Simulation summary

Compound & Case & Functional & Remark & Result \\
\hline
monoclinic HfO2(001) on amorphous SiO2 & Hf atom (bonded to 7 O at 2.04 to 2.48 Å; 2.5 Å from the defect's centre; 1.5 Å into the monoclinic HfO2 from the interface) at an O vacancy (charge +2; 0.2 Å into the monoclinic HfO2 from the interface) in a stack & HSE06 ΔSCF & atoms' shifts narrowly missed their lab check; one small model of the interface; includes a wider rearrangement of the stack; atoms move off their sites; the defect has rebonded away from its first site; not converged with the cell's size; the frozen core made Hf's shifts 21% too large in test molecules & ΔE$_B$(Hf 4f) relative to the same atom in the defect-free system 0.75 eV \\
monoclinic hafnium dioxide & substitutional Mg on the Hf site next to an O vacancy, charge 0, on the O site with 3 Hf at 2.04 to 2.14 Å, atom: Hf with 6 O at 2.02 to 2.15 Å, 2.3 Å from the defect & r2SCAN ΔSCF & such values missed their lab check, which had only other elements; the frozen core may make Hf's shifts 10 to 20% too large & Hf 4f core-level shift relative to the perfect crystal 0.25 eV; initial-state contribution to the Hf 4f core-level shift relative to the perfect crystal 0.23 eV; screening contribution to the Hf 4f binding-energy shift with respect to the pristine crystal 0.02 eV \\
TiN(001)/monoclinic HfO$_2$(010)/TiN(001) capacitor with excess oxygen (3.7 atoms/nm²) & Hf atom (bonded to 7 O at 2.16 to 2.30 Å and 1 C at 2.25 Å; bonded to the added C; 3.1 Å into the monoclinic HfO2(010) from the electrode's outer plane) at C on O's site (2.2 Å into the monoclinic HfO2(010) from the electrode's outer plane) in a stack & r2SCAN ΔSCF & atoms' shifts narrowly missed their lab check; one small model of the interface; the shift's zero is unsure by a few tenths of an eV; the frozen core made Hf's shifts 21% too large in test molecules & Hf 4f binding energy shift referenced to the average in defect-free monoclinic HfO$_2$(010) at 3–5.5 Å from the metal -0.24 eV \\
amorphous Hf$_{0.5}$Zr$_{0.5}$O$_2$ film on amorphous SiO$_2$ & Hf atom (bonded to 7 O at 2.10 to 2.31 Å; 3.0 Å into the amorphous Hf0.5Zr0.5O2 from the interface) in a stack & r2SCAN ΔSCF on HSE06 geometries & atoms' shifts narrowly missed their lab check; one small model of the interface; the frozen core made Hf's shifts 21% too large in test molecules & hafnium 4f binding energy minus its average over the interior of the amorphous Hf$_{0.5}$Zr$_{0.5}$O$_2$ layer 0.26 eV \\